Calculated properties

HgCdTe2 (mercury cadmium telluride) (space group Pmn21, orthorhombic) by r2SCAN+rVV10 -> magnetic moment per atom 0.00 μB per atom
Tm2CO (space group I41/amd, tetragonal) by DFT (r2SCAN) (remark: 4f moments left out) -> magnetic moment per atom 0.00 μB per atom